Calculated properties

| Formula | Space group | Functional | Width of the hyperbolic frequency range [eV] | Average interband contribution to Im(ε) in the 800–2500 nm range |
|---|---|---|---|---|
| YAu₈In₂ | C2/m | r2SCAN meta-GGA | 0.00 | 48 |
| Sc₃Zn₁₁ | Immm | r2SCAN meta-GGA | 0.00 | 46 |
| La₂N | R-3m | r²SCAN+rVV10 | 0.00 | 30 |
| ScTi₂Al₅ | I4/mmm | r2SCAN meta-GGA | 0.00 | 38 |
| Al₅Ge | Cmmm | r2SCAN meta-GGA | 0.00 | 84 |
| La₂AuZn₁₆ | R3m | r2SCAN meta-GGA | 0.00 | 53 |
| HfZn₄ | Imma | r2SCAN meta-GGA | 0.00 | 34 |
| CaSc₂Zn₃ | P4/mmm | r2SCAN meta-GGA | 0.00 | 24 |
| Rh2In3 | Immm | r2SCAN meta-GGA | 0.00 | 22 |
| LaRh₂AsP | P4/nmm | r2SCAN meta-GGA | 0.00 | 27 |
| TmNi10Si2 | P4/nmm | r2SCAN meta-GGA | 0.00 | 49 |
| Ca₂Ir₃PtGe₄ | P-4m2 | r2SCAN meta-GGA | 0.00 | 46 |
| BaPdIn₅ | P4/mmm | r2SCAN meta-GGA | 0.00 | 48 |
| YTaAl | P4/nmm | r2SCAN meta-GGA | 0.00 | 33 |
| Y2Zn5Sn | Cmcm | r2SCAN meta-GGA | 0.00 | 38 |
| Ca2Pd5Au2In | P4/mbm | r2SCAN meta-GGA | 0.00 | 33 |
| Y₂AgAu₃Ga₄ | P-4m2 | r2SCAN meta-GGA | 0.00 | 27 |
| Ba2MgPd4In3 | P-4m2 | r2SCAN meta-GGA | 0.00 | 32 |
| Cu6AuGe2 | P-62m | r2SCAN meta-GGA | 0.00 | 64 |
| MgAu2Al | P4/mmm | r2SCAN meta-GGA | 0.00 | 34 |
| Zr₃Ru₂Pd | P4/mmm | r2SCAN meta-GGA | 0.00 | 41 |
| Ca₂PdGa₆ | C2/m | r2SCAN meta-GGA | 0.00 | 44 |
| LaAgO₃ | R-3c | r2SCAN meta-GGA | 0.00 | 11 |
| Sc3Mg3Pd2Au | P-62m | r2SCAN meta-GGA | 0.00 | 43 |
| Ag₅ZnGa₈ | I-4 | r2SCAN meta-GGA | 0.00 | 97 |
| La₃Ni₂Zn₇ | R-3m | r2SCAN meta-GGA | 0.00 | 52 |
| Ca₂ScPd₄Ga₃ | P-4m2 | r2SCAN meta-GGA | 0.00 | 44 |
| FeNi₃ | R-3m | r2SCAN meta-GGA | 0.00 | 33 |
| V4Fe | C2/m | r2SCAN meta-GGA | 0.00 | 55 |
| CaPd2 | P63/mmc | r2SCAN meta-GGA | 0.00 | 37 |
| CaRhCu | Imma | r2SCAN meta-GGA | 0.00 | 38 |
| Ag₂Zn₃Al₇ | P2/m | r2SCAN meta-GGA | 0.00 | 87 |